DFT results

hybrid DFT (HSE06) predicts that Mg₄Mo₃WN₈ (Imm2) has a computed band gap of 1.19 eV.
vdW-DF gives Mo₂N (dimolybdenum nitride) (I4₁/amd) (+2.4% shear strain between [110] and [001]) a density of states within about 0.2 eV of the Fermi level of 0.707 states/eV per atom.